Calculated properties

Crystal  Space group  Theory  Result
ordered Ag₂In₀.₅Ga₀.₅  Cmcm  r2SCAN  color coordinate L* 89; CIELAB a* -1; CIE 1976 b* coordinate 0.00; CIELAB chroma C* 1
Ba₂IrNSb  P4/mmm  r2SCAN+rVV10  magnitude of the Sb quadrupole coupling constant 594 MHz; position of the highest-frequency peak in the antimony NQR spectrum 178 MHz; EFG tensor eigenvalue V_zz for N -6.21 ×10²¹ V/m²; electric field gradient asymmetry η at the nitrogen nucleus 0.00; magnitude of the N quadrupole coupling constant 3.07 MHz; position of the highest-frequency peak in the nitrogen NQR spectrum 2.30 MHz